First-principles data

SevenNet-0 (machine-learned potential) predicts that the (110) surface of TiVO4 (C2221) (9.2 Å film) has a surface energy of 0.62 J/m2. r2SCAN predicts that Pt2Cu3 (P4/mmm) has a N(E) within ~0.4 eV of EF of 0.714 states/eV per atom.